| Compound | Symmetry | Theory | Result |
|---|---|---|---|
| Ge$_3$P$_5$(10$\bar{1}$) slab | C2/m | DFT-r2SCAN | work function φ 5.16 eV |
| Si$_2$OS$_3$ | P$\bar{4}$n2 | DFT-r2SCAN | formation energy -1.29 eV per atom |
| NaCaLuZn$_3$O$_6$ | P2$_1$2$_1$2$_1$ | DFT-r2SCAN | bulk modulus B$_0$ 120 GPa |
| SrOs$_2$B$_2$ | Fddd | DFT-r2SCAN | formation energy -0.24 eV per atom |